According to ωB97X-D3(BJ), the gas-phase ligand-exchange reaction ZrHCl3 + AlH3 → ZrH2Cl2 + AlH2Cl has a length of the newly formed Zr–H bond in the first product of 1.83 Å, a Mayer bond order of the new Zr-H bond in the first product of 0.97, a net atomic charge of Zr in the first product by Hirshfeld partitioning of 0.67 e, a r_Al–Cl (new bond in product 2) of 2.10 Å, a MBO of the newly formed Al–Cl bond in product 2 of 1.18 and a Hirshfeld partial charge q(Al) in the second product of 0.52 e.